Calculated properties

interstitial O in amorphous In-Ga oxide (In:Ga = 1:2), at a site where it rests at charge 0 as a peroxide ion, with O bonded to Ga at 2.01 Å, Ga at 2.10 Å, In at 2.45 Å, and O bonded to Ga at 1.94 Å, In at 2.33 Å
functional: HSE06 (relaxed in HSE06)
remark: a learned potential made the glass; not checked against measurements, and a related check on crystals missed; the RPA puts such levels lower in energy; one site in one model
transition level below conduction band (0/-2): 1.19 eV

interstitial oxygen in amorphous indium gallium oxide (In:Ga = 1:5), at a site where it rests at charge 0 as a peroxide ion, with O bonded to Ga at 1.94 Å, Ga at 1.95 Å, and O bonded to Ga at 1.94 Å
functional: HSE06
remark: a learned potential made the glass; not checked against measurements, and a related check on crystals missed; a single hole may be bound too weakly; one site in one model
transition level below conduction band (0/-1): 0.76 eV
transition level above valence band (0/-1): 2.03 eV

chlorine substituting for oxygen in amorphous indium gallium zinc oxide (In:Ga:Zn = 1:2:1), where the host O had bonds of 1.99, 2.16, 2.18 and 2.23 Å to Zn, In, Ga and In, respectively
functional: HSE06 (relaxed in HSE06)
remark: a learned potential made the glass; not checked against measurements; one site in one model; includes a lasting rearrangement of the glass
transition level below conduction band (+1/-1): -0.02 eV

interstitial O in amorphous InGaZnO4, at a site where it rests at charge 0 as a peroxide ion, with O bonded to Ga at 2.00 Å, Zn at 2.28 Å, and O bonded to Ga at 1.93 Å, Zn at 2.14 Å, In at 2.43 Å
functional: HISS
remark: a learned potential made the glass; not checked against measurements, and a related check on crystals missed; a single hole may be bound too weakly; one site in one model; a lower form of another sort isn't counted
transition level below conduction band (0/-1): 0.41 eV
transition level above valence band (0/-1): 2.84 eV

a-In-Ga-Zn-O (In:Ga:Zn = 1:3:6) containing an H_i defect, model 8 (154 atoms/cell)
functional: HSE06 (relaxed in HSE06)
remark: a learned potential made the glass; not checked against measurements; the RPA puts such levels lower in energy
transition level below conduction band (+1/-1, between each charge's most stable site, counting only the hydride at -1): -0.63 eV
transition level below conduction band (+1/-1, between each charge's most stable site): -0.52 eV

nitrogen substituting for oxygen in amorphous indium gallium zinc oxide (In:Ga:Zn = 2:1:1), at an O site with original In–O bond lengths of 2.10, 2.17, 2.19 and 2.38 Å
functional: DD-PBE0
remark: a learned potential made the glass; not checked against measurements, and a related check on crystals missed; a single hole may be bound too weakly; one site in one model; includes a lasting rearrangement of the glass
transition level below conduction band (+1/0): 1.36 eV
transition level above valence band (+1/0): 1.95 eV

N_O defect in a-In-Zn-O (In/Zn = 5/1), oxygen site, original nearest neighbors: Zn 1.90 Å, In 2.09 Å, In 2.22 Å
functional: r²SCAN
remark: a learned potential made the glass; not checked against measurements, and a related check on crystals missed; the RPA puts such levels lower in energy; one site in one model; in a larger cell the conduction band may take its electrons
transition level below conduction band (+1/-1): -0.45 eV

(O2)_i in amorphous In–Ga–Zn–O (In:Ga:Zn = 5:1:6), cavity-adjacent position occupied in the 0 charge state by spin-triplet O2, both O atoms uncoordinated by metal
functional: HSE06 (relaxed in HSE06)
remark: a learned potential made the glass; not checked against measurements, and a related check on crystals missed; one site in one model
transition level below conduction band (0/-1): 0.79 eV

interstitial hydrogen in amorphous gallium zinc oxide (Ga:Zn = 1:1), site mean
functional: r²SCAN
remark: a learned potential made the glass; not checked against measurements; the RPA puts such levels lower in energy; some of its traps are shallow in r2SCAN, and may ionise in a larger cell
transition level below conduction band (+1/-1): -0.45 eV
transition level below conduction band (+1/-1, after any downhill hop at each charge): -0.45 eV

interstitial O in amorphous In-Ga-Zn oxide (In:Ga:Zn = 2:1:2), at a site where it rests at charge 0 as a peroxide ion, with O bonded to Ga at 1.88 Å, Zn at 2.01 Å, and O bonded to In at 2.12 Å, Zn at 2.16 Å, In at 2.50 Å
functional: HISS
remark: a learned potential made the glass; not checked against measurements, and a related check on crystals missed; a single hole may be bound too weakly; one site in one model
transition level below conduction band (0/-1): 0.63 eV
transition level below conduction band (-1/-2): 1.70 eV
transition level above valence band (0/-1): 2.67 eV
transition level above valence band (-1/-2): 1.60 eV

interstitial oxygen in amorphous indium gallium oxide (In:Ga = 1:1), at a site where it rests at charge 0 as a peroxide ion, with O bonded to Ga at 1.89 Å, In at 2.21 Å, and O bonded to In at 2.15 Å, Ga at 2.27 Å, In at 2.37 Å
functional: HSE06 (relaxed in HSE06)
remark: a learned potential made the glass; not checked against measurements, and a related check on crystals missed; the RPA puts such levels lower in energy; one site in one model
transition level below conduction band (0/-2): 0.98 eV

nitrogen substituting for oxygen in amorphous indium gallium zinc oxide (In:Ga:Zn = 2:3:1), O site originally coordinated by two Ga at 1.87 and 2.04 Å and two In at 2.26 and 2.41 Å
functional: HSE06
remark: a learned potential made the glass; not checked against measurements, and a related check on crystals missed; a single hole may be bound too weakly; one site in one model; may include the glass's own relaxation
transition level below conduction band (+1/0): 1.25 eV
transition level below conduction band (0/-1): 1.24 eV
transition level above valence band (+1/0): 1.42 eV
transition level above valence band (0/-1): 1.43 eV

F_O defect in a-In-Zn-O (In/Zn = 1/3), O site originally coordinated by three Zn at 1.95, 1.99 and 2.04 Å and one In at 2.08 Å
functional: DD-PBE0
remark: a learned potential made the glass; not checked against measurements; one site in one model; may include the glass's own relaxation; the ion has left its site, so it's more like an interstitial near a neutral vacancy
transition level below conduction band (+1/-1): -0.32 eV

nitrogen substituting for oxygen in amorphous indium gallium zinc oxide (In:Ga:Zn = 1:3:2), O site, first coordination shell in the undefected structure: 2 Ga (1.86, 1.89 Å) + 1 In (2.19 Å)
functional: HISS
remark: a learned potential made the glass; not checked against measurements, and a related check on crystals missed; one site in one model; includes a lasting rearrangement of the glass
transition level below conduction band (+1/-1): 1.69 eV
transition level above valence band (+1/-1): 2.08 eV

interstitial oxygen in amorphous indium gallium oxide (In:Ga = 3:1), peroxide when q = 0, with d(O–In) = 2.20, 2.24 Å for one O, d(O–Ga) = 1.89 Å and d(O–In) = 2.14 Å for the other
functional: DD-PBE0
remark: a learned potential made the glass; not checked against measurements, and a related check on crystals missed; a single hole may be bound too weakly; one site in one model
transition level below conduction band (0/-1): 0.63 eV
transition level below conduction band (-1/-2): 1.13 eV
transition level above valence band (0/-1): 2.38 eV
transition level above valence band (-1/-2): 1.87 eV

Al on B's site in free-standing monolayer h-BN
functional: dielectric-dependent range-separated hybrid r2SCAN
remark: the conduction band edge is a weakly bound state; such values missed their lab check
transition level below conduction band (0/-1): 1.82 eV

single N-for-O substitution in amorphous-phase Ga2O3, O site originally coordinated by three Ga atoms at 1.83, 1.90 and 1.93 Å
functional: HSE06 (relaxed in HSE06)
remark: a learned potential made the glass; not checked against measurements, and a related check on crystals missed; one site in one model
transition level below conduction band (+1/0): 1.75 eV
transition level below conduction band (0/-1): 1.41 eV
transition level above valence band (+1/-1): 1.87 eV
transition level above valence band (+1/0): 1.70 eV
transition level above valence band (0/-1): 2.04 eV

N_O defect in a-In-Zn-O (In/Zn = 2/1), O site originally coordinated by three In atoms at 2.09, 2.09 and 2.12 Å
functional: HSE06 (relaxed in HSE06)
remark: a learned potential made the glass; not checked against measurements, and a related check on crystals missed; the RPA puts such levels lower in energy; one site in one model; includes a lasting rearrangement of the glass
transition level below conduction band (+1/-1): -0.01 eV

fluorine substituting for oxygen in amorphous indium gallium zinc oxide (In:Ga:Zn = 2:2:1), O site, first coordination shell in the undefected structure: 2 Ga (1.88, 1.93 Å) + 1 In (2.13 Å)
functional: HISS
remark: a learned potential made the glass; not checked against measurements; one site in one model
transition level below conduction band (+1/-1): -0.32 eV

a-In-Ga-Zn-O (In:Ga:Zn = 5:1:3) containing an H_i defect, model 5 (168 atoms/cell)
functional: HSE06
remark: a learned potential made the glass; not checked against measurements; the RPA puts such levels lower in energy
transition level below conduction band (+1/-1, between each charge's most stable site, counting only the hydride at -1): -1.35 eV
transition level below conduction band (+1/-1, between each charge's most stable site): -1.01 eV

N_O defect in a-Ga-Zn-O (Ga/Zn = 2/1), O site originally coordinated by three Ga atoms at 1.86, 1.92 and 2.02 Å
functional: HSE06 (relaxed in HSE06)
remark: a learned potential made the glass; not checked against measurements, and a related check on crystals missed; one site in one model; includes a lasting rearrangement of the glass
transition level below conduction band (+1/0): 1.59 eV
transition level above valence band (+1/-1): 1.26 eV
transition level above valence band (+1/0): 1.20 eV

N on O's site in amorphous In-Zn oxide (In:Zn = 1:5), at an O site originally bonded to Zn at 1.96 Å, Zn at 1.98 Å, Zn at 2.00 Å, In at 2.23 Å
functional: HSE06 (relaxed in HSE06)
remark: a learned potential made the glass; not checked against measurements, and a related check on crystals missed; the RPA puts such levels lower in energy; one site in one model
transition level below conduction band (+1/-1): 0.76 eV

(O2)_i in amorphous In–Ga–Zn–O (In:Ga:Zn = 10:1:1), at a site next to a void, relaxing in charge state 0 to triplet O2 with one O–In bond of 2.64 Å and the other O not bonded to any metal
functional: HSE06
remark: a learned potential made the glass; not checked against measurements, and a related check on crystals missed; one site in one model
transition level below conduction band (0/-1): 0.48 eV

N_O defect in a-Ga-Zn-O (Ga/Zn = 1/2), at an O site with original Zn–O bond lengths of 1.96, 1.97, 1.99 and 2.00 Å
functional: r²SCAN
remark: a learned potential made the glass; not checked against measurements, and a related check on crystals missed; a single hole may be bound too weakly; one site in one model
transition level below conduction band (0/-1): 0.58 eV
transition level above valence band (0/-1): 1.11 eV

nitrogen substituting for oxygen in amorphous indium gallium zinc oxide (In:Ga:Zn = 1:4:1), O site originally coordinated by three Ga atoms at 1.83, 1.92 and 2.15 Å
functional: HISS
remark: a learned potential made the glass; not checked against measurements, and a related check on crystals missed; one site in one model; includes a lasting rearrangement of the glass
transition level below conduction band (+1/-1): 1.42 eV
transition level above valence band (+1/-1): 2.52 eV

an O vacancy in amorphous Ga-Zn oxide (Ga:Zn = 1:5), 150-atom sample no. 1
functional: HISS
remark: a learned potential made the glass; not checked against measurements; corrected for the glass's own relaxation
transition level below conduction band (+2/0, between each charge's most stable site): 0.22 eV